Computed values

With HSE06, we obtain for SrCuMnSe3(110) surface [Cmcm] (t_film = 11.2 Å) a calculated band gap of 0.00 eV.
With GGA-PBEsol, we obtain for a Rh dopant on an Ir site (Rh_Ir) in LaIr2B2N [I4/mmm] (sublattice concentration 1/10) a substitution energy of -0.09 eV.
With r²SCAN, we obtain for a Cl dopant on a Te site (Cl_Te) (site 4 of 4) in MgCd2SeTe2 [P3m1] (sublattice concentration 1/12) a lattice constant a of 4.501 Å and a lattice constant c of 22.09 Å.
Calculations on Ga substituting for Au (next to 2 In, 4 Mg and 3 Y) in Mg2Y3Au3In [Cm] (1 in 9) with HSE06 yield a density of states within about 0.4 eV of the Fermi level of 0.483 states/eV per atom.
Calculations on Al substituting for Ge (12-fold site) in Ta8Ge5 [R-3m] (1 in 10) with r²SCAN yield a density of states within about 0.4 eV of the Fermi level of 0.542 states/eV per atom.
With TASK, we obtain for Ag3ICl2Br6 [C2/m] a hole mass (harmonic mean over directions) of 1.170 m_e.
Calculations on neutral Al on the P site (Al_P) (site 3 of 7) in In4Ga2AlP7 [Cm] (42 atoms per supercell, pure elements as reference) with r²SCAN yield a formation energy of 3.09 eV.
Calculations on Zr4Au4AlGa3 [P-43m] with r2SCAN+SOC yield a formation energy of -0.70 eV/atom.
With r²SCAN, we obtain for a neutral P vacancy (V_P) (4-fold site) in AlBP2 [Pmn21] (32 atoms per supercell, pure elements as reference) a formation energy of 2.29 eV.
Calculations on ordered ZnS0.5Te0.5(11-20) surface [R3m] (t_film = 8.1 Å) with LDA yield a calculated band gap of 1.73 eV. When bulk ZnS0.5Te0.5 (alloy) is measured, the band gap is 2.36 eV.
With vdW-DF2, we obtain for a neutral Ti vacancy in CrTiHfN3 [P3m1] (24-atom cell, from the pure elements) (remark: not the ground state; doubtful: it includes the strain energy of another functional's geometry) a formation energy of 1.85 eV.
With LDA, we obtain for a (001) slab of La3Y2Au3 (~11 Å thick, indexed on the ordered crystal's axes) a work function of 3.05 eV.
Calculations on the (10-11) surface of Cu5Al2 [R-3m] (11.5 Å film) with GGA-PBEsol (remark: doubtful: a label or description may not fit the structure that was computed) yield a work function of 4.38 eV.
Calculations on ordered Ge0.4Si0.6C [P1] with r²SCAN yield a density of states within about 0.4 eV of the Fermi level of 0.115 states/eV per atom.
With GGA-PBEsol, we obtain for Sc2NiIn(110) surface [P4/mmm] (t_film = 11.2 Å) a density of states within about 0.2 eV of the Fermi level of 0.784 states/eV per atom.
Calculations on RbK2I3 [P-3m1] with GGA-PBEsol yield an elastic constant C13 of 9.64 GPa, an elastic constant C33 of 16.22 GPa, an elastic constant C44 of 9.60 GPa, a Poisson's ratio (Hill average) of 0.288, a longitudinal speed of sound in a polycrystal of 2.410 km/s and a transverse speed of sound in a polycrystal of 1.315 km/s.
Calculations on MoPd3Se8 [R-3] with r²SCAN yield a calculated band gap of 0.00 eV.
With GGA-PBEsol, we obtain for neutral Sb on the Ni site (Sb_Ni) in half-Heusler TmNiSb (supercell of 24 atoms) a mean outward shift of the defect site's first shell of neighbours of 0.231 Å and a largest shift of a host atom of 0.297 Å.
Calculations on Ba2InGa3O8 [R-3m] with r²SCAN yield a bulk modulus of 134 GPa.
With GGA-PBEsol, we obtain for Mg2Zn5O7 [Immm] a formation energy of -1.76 eV/atom.
With r2SCAN+D3(BJ), we obtain for an Al dopant on a Si site (Al_Si) (6-fold site) in Sn2GeSi3N8 [C2/m] (sublattice concentration 1/6) (remark: doubtful: the moment doesn't fit the electron count, so bands are partly filled on this k-mesh) a net spin moment of the cell of 0.719 μB and a largest spin moment on one atom of 0.108 μB.
Calculations on a neutral Co vacancy (V_Co) (next to 8 Co and 4 Ni) in Co5Ni4 [I4/mmm] (supercell of 27 atoms) with GGA-PBEsol yield a density of states within about 0.4 eV of the Fermi level of 1.132 states/eV per atom, a spin polarisation near the Fermi level of -59.95 %, a net spin moment of the cell of 30.38 μB and a largest spin moment on one atom of 1.737 μB.
Calculations on Ca7Pd2Au2 [Imm2] with GAM yield a density of states within about 0.4 eV of the Fermi level of 0.566 states/eV per atom.
With r²SCAN, we obtain for Ca2Mg3La [P4/mmm] a lattice constant a of 3.881 Å, a lattice constant c of 12.55 Å, a density of 2.566 g/cm³, a mean distance to the nearest neighbour of 3.440 Å and a shortest distance between two atoms of 3.429 Å.